Hg3STe2 [Cm], neutral Te_Hg (next to 2 S and 2 Te), 36-atom cell | r2SCAN meta-GGA | mean outward NN displacement Δr around the defect 0.072 Å | largest displacement of a host atom 0.458 Å
Hf3ZrSb2As2 [P3m1], neutral As vacancy (next to 3 Hf and 3 Zr), 32-atom cell | r2SCAN meta-GGA | mean outward NN displacement Δr around the defect -0.102 Å | largest displacement of a host atom 0.225 Å
LiYF4 [I41/a], neutral Li-on-Y antisite, 24-atom cell | HSE06 hybrid DFT (remark: doubtful: the cell, or its vacuum, may be too small for this result) | mean outward NN displacement Δr around the defect 0.178 Å | largest displacement of a host atom 0.569 Å
Zr2TiGeO8 [C2/m], neutral V_Zr, 36-atom cell | HSE06 hybrid DFT | mean outward NN displacement Δr around the defect 0.200 Å | largest displacement of a host atom 0.486 Å
HfPtNi4 [F-43m], neutral V_Ni, 24-atom cell | r2SCAN meta-GGA | mean outward NN displacement Δr around the defect -0.047 Å | largest displacement of a host atom 0.051 Å
K2Na2SSe [P4mm], neutral S vacancy, 48-atom cell | HSE06 hybrid DFT (remark: doubtful: the result may have an error that comes from the set-up or the analysis) | mean outward NN displacement Δr around the defect 0.006 Å
Sc10Sb3As3 [P-62m], neutral Sc-on-As antisite, 32-atom cell | r2SCAN meta-GGA | mean outward NN displacement Δr around the defect 0.034 Å | largest displacement of a host atom 0.247 Å
ScPtAu [I4mm], neutral Au_Sc, 27-atom cell | r2SCAN meta-GGA | mean outward NN displacement Δr around the defect 0.044 Å | largest displacement of a host atom 0.117 Å
La8Bi4SbTe3 [R-3m], neutral V_La (next to 3 Bi and 3 Te), 32-atom cell | r2SCAN meta-GGA | mean outward NN displacement Δr around the defect -0.001 Å | largest displacement of a host atom 0.064 Å
BaMgZn2Al2 [P-3m1], neutral V_Mg, 24-atom cell | r2SCAN meta-GGA | mean outward NN displacement Δr around the defect -0.066 Å | largest displacement of a host atom 0.222 Å
Sc4Ag2CuAl [R-3m], neutral V_Sc (8-fold site), 32-atom cell | r2SCAN meta-GGA | mean outward NN displacement Δr around the defect -0.113 Å | largest displacement of a host atom 0.363 Å
Sr2Ag4ZnAl3 [P-4m2], neutral Sr vacancy, 40-atom cell | r2SCAN meta-GGA | mean outward NN displacement Δr around the defect -0.044 Å | largest displacement of a host atom 0.212 Å